{"compound": "K2Cr2HAsO10", "space_group": "P32", "method": "DFT-r2SCAN", "average partial charge on potassium by Bader partitioning [e]": 0.90, "average partial charge on chromium by Bader partitioning [e]": 2.17, "average partial charge on hydrogen by Bader partitioning [e]": 0.67, "average partial charge on arsenic by Bader partitioning [e]": 2.84, "average partial charge on oxygen by Bader partitioning [e]": -0.97}
{"compound": "ordered Mg0.75Zn0.25Te", "space_group": "#215", "method": "r2SCAN+rVV10", "average partial charge on magnesium by Bader partitioning [e]": 1.60, "average partial charge on zinc by Bader partitioning [e]": 0.64, "average partial charge on tellurium by Bader partitioning [e]": -1.36}
{"compound": "Pb3ZrTi2O9", "space_group": "#8", "method": "DFT-r2SCAN", "average partial charge on lead by Bader partitioning [e]": 1.41, "average partial charge on zirconium by Bader partitioning [e]": 2.62, "average partial charge on titanium by Bader partitioning [e]": 2.31, "average partial charge on oxygen by Bader partitioning [e]": -1.28}
{"compound": "NaCuZrTeSe2", "space_group": "#63", "method": "DFT-r2SCAN", "average partial charge on sodium by Bader partitioning [e]": 0.87, "average partial charge on copper by Bader partitioning [e]": 0.21, "average partial charge on zirconium by Bader partitioning [e]": 1.96, "average partial charge on tellurium by Bader partitioning [e]": -0.87, "average partial charge on selenium by Bader partitioning [e]": -1.08}
{"compound": "Hf5AuSb3", "space_group": "#193", "method": "DFT-r2SCAN", "average partial charge on hafnium by Bader partitioning [e]": 1.20, "average partial charge on gold by Bader partitioning [e]": -1.47, "average partial charge on antimony by Bader partitioning [e]": -1.52}
{"compound": "Ni3Pd2Pt6", "space_group": "#2", "method": "DFT-r2SCAN", "average partial charge on nickel by Bader partitioning [e]": 0.47, "average partial charge on palladium by Bader partitioning [e]": 0.00, "average partial charge on platinum by Bader partitioning [e]": -0.24}
{"compound": "Sc6Ru5", "space_group": "#71", "method": "DFT-r2SCAN", "average partial charge on scandium by Bader partitioning [e]": 1.44, "average partial charge on ruthenium by Bader partitioning [e]": -1.73}
{"compound": "MgRh3", "space_group": "#44", "method": "DFT-r2SCAN", "average partial charge on magnesium by Bader partitioning [e]": 1.60, "average partial charge on rhodium by Bader partitioning [e]": -0.53}
{"compound": "Zn2NiPaO6", "space_group": "#15", "method": "r2SCAN+U", "average partial charge on zinc by Bader partitioning [e]": 1.34, "average partial charge on nickel by Bader partitioning [e]": 1.45, "average partial charge on protactinium by Bader partitioning [e]": 2.98, "average partial charge on oxygen by Bader partitioning [e]": -1.18}
{"compound": "Mg4HfNb3N8", "space_group": "#166", "method": "DFT-r2SCAN", "average partial charge on magnesium by Bader partitioning [e]": 1.73, "average partial charge on hafnium by Bader partitioning [e]": 2.29, "average partial charge on niobium by Bader partitioning [e]": 2.14, "average partial charge on nitrogen by Bader partitioning [e]": -1.95}
{"compound": "Sc6PuO12", "space_group": "R-3", "method": "r2SCAN+U", "average partial charge on scandium by Bader partitioning [e]": 2.11, "average partial charge on plutonium by Bader partitioning [e]": 2.70, "average partial charge on oxygen by Bader partitioning [e]": -1.28}
{"compound": "AgCrSnSe4", "space_group": "#74", "method": "DFT-r2SCAN", "average partial charge on silver by Bader partitioning [e]": 0.35, "average partial charge on chromium by Bader partitioning [e]": 1.28, "average partial charge on tin by Bader partitioning [e]": 1.37, "average partial charge on selenium by Bader partitioning [e]": -0.75}
{"compound": "CaMg30ZnO32", "space_group": "#123", "method": "DFT-r2SCAN", "average partial charge on calcium by Bader partitioning [e]": 1.47, "average partial charge on magnesium by Bader partitioning [e]": 1.74, "average partial charge on zinc by Bader partitioning [e]": 1.30, "average partial charge on oxygen by Bader partitioning [e]": -1.72}
{"compound": "CaTaNb2O8", "space_group": "#65", "method": "DFT-r2SCAN", "average partial charge on calcium by Bader partitioning [e]": 1.61, "average partial charge on tantalum by Bader partitioning [e]": 3.06, "average partial charge on niobium by Bader partitioning [e]": 2.71, "average partial charge on oxygen by Bader partitioning [e]": -1.26}
{"compound": "CaLaMgGa", "space_group": "F-43m", "method": "DFT-r2SCAN", "average partial charge on calcium by Bader partitioning [e]": 1.27, "average partial charge on lanthanum by Bader partitioning [e]": 0.93, "average partial charge on magnesium by Bader partitioning [e]": -0.33, "average partial charge on gallium by Bader partitioning [e]": -1.87}
{"compound": "MgIr3B", "space_group": "R-3m", "method": "DFT-r2SCAN", "average partial charge on magnesium by Bader partitioning [e]": 1.63, "average partial charge on iridium by Bader partitioning [e]": -0.65, "average partial charge on boron by Bader partitioning [e]": 0.33}
{"compound": "Dy5B2C5", "space_group": "#130", "method": "DFT-r2SCAN", "average partial charge on dysprosium by Bader partitioning [e]": 1.73, "average partial charge on boron by Bader partitioning [e]": 1.52, "average partial charge on carbon by Bader partitioning [e]": -2.33}
{"compound": "HoIrGe", "space_group": "#62", "method": "DFT-r2SCAN", "average partial charge on holmium by Bader partitioning [e]": 1.62, "average partial charge on iridium by Bader partitioning [e]": -1.41, "average partial charge on germanium by Bader partitioning [e]": -0.21}
{"compound": "Ba3AsN", "space_group": "C2/m", "method": "r2SCAN+rVV10", "average partial charge on barium by Bader partitioning [e]": 1.23, "average partial charge on arsenic by Bader partitioning [e]": -1.93, "average partial charge on nitrogen by Bader partitioning [e]": -1.77}
{"compound": "Ir6Al2B", "space_group": "#225", "method": "DFT-r2SCAN", "average partial charge on iridium by Bader partitioning [e]": -0.79, "average partial charge on aluminum by Bader partitioning [e]": 2.19, "average partial charge on boron by Bader partitioning [e]": 0.36}
{"compound": "Ba2Al2Sn5", "space_group": "#123", "method": "DFT-r2SCAN", "average partial charge on barium by Bader partitioning [e]": 1.15, "average partial charge on aluminum by Bader partitioning [e]": 0.29, "average partial charge on tin by Bader partitioning [e]": -0.58}
{"compound": "AuZn2", "space_group": "#63", "method": "DFT-r2SCAN", "average partial charge on gold by Bader partitioning [e]": -0.81, "average partial charge on zinc by Bader partitioning [e]": 0.40}
{"compound": "SrPt2Al4", "space_group": "#62", "method": "DFT-r2SCAN", "average partial charge on strontium by Bader partitioning [e]": 1.26, "average partial charge on platinum by Bader partitioning [e]": -3.58, "average partial charge on aluminum by Bader partitioning [e]": 1.48}
{"compound": "Sc3C2", "space_group": "#167", "method": "DFT-r2SCAN", "average partial charge on scandium by Bader partitioning [e]": 1.61, "average partial charge on carbon by Bader partitioning [e]": -2.42}
{"compound": "CuPdSe4", "space_group": "#13", "method": "DFT-r2SCAN", "average partial charge on copper by Bader partitioning [e]": 0.50, "average partial charge on palladium by Bader partitioning [e]": 0.22, "average partial charge on selenium by Bader partitioning [e]": -0.18}
{"compound": "Fe3Ni8", "space_group": "#12", "method": "DFT-r2SCAN", "average partial charge on iron by Bader partitioning [e]": 0.47, "average partial charge on nickel by Bader partitioning [e]": -0.17}
{"compound": "Sr2AuIn8", "space_group": "#123", "method": "DFT-r2SCAN", "average partial charge on strontium by Bader partitioning [e]": 1.25, "average partial charge on gold by Bader partitioning [e]": -1.10, "average partial charge on indium by Bader partitioning [e]": -0.17}
{"compound": "SrZrSb2", "space_group": "#160", "method": "r2SCAN+rVV10", "average partial charge on strontium by Bader partitioning [e]": 1.37, "average partial charge on zirconium by Bader partitioning [e]": 1.60, "average partial charge on antimony by Bader partitioning [e]": -1.48}
{"compound": "BaLaCr2O8", "space_group": "C2", "method": "r2SCAN+U", "average partial charge on barium by Bader partitioning [e]": 1.69, "average partial charge on lanthanum by Bader partitioning [e]": 2.27, "average partial charge on chromium by Bader partitioning [e]": 2.15, "average partial charge on oxygen by Bader partitioning [e]": -1.03}
{"compound": "IrGaGe2", "space_group": "#63", "method": "DFT-r2SCAN", "average partial charge on iridium by Bader partitioning [e]": -1.13, "average partial charge on gallium by Bader partitioning [e]": 0.62, "average partial charge on germanium by Bader partitioning [e]": 0.25}
{"compound": "Sr3Au3Zn8", "space_group": "Immm", "method": "DFT-r2SCAN", "average partial charge on strontium by Bader partitioning [e]": 1.37, "average partial charge on gold by Bader partitioning [e]": -0.97, "average partial charge on zinc by Bader partitioning [e]": -0.15}
{"compound": "LaPtGaSi", "space_group": "Cmcm", "method": "DFT-r2SCAN", "average partial charge on lanthanum by Bader partitioning [e]": 1.57, "average partial charge on platinum by Bader partitioning [e]": -1.86, "average partial charge on gallium by Bader partitioning [e]": -0.51, "average partial charge on silicon by Bader partitioning [e]": 0.81}